Calculated properties

With r2SCAN+rVV10, we obtain for Hg3CdTe4 (Pmn21) a B_0 of 42 GPa.

With r2SCAN meta-GGA, we obtain for AlCuIrMg3Y3 (P-6) a B_0 of 66 GPa.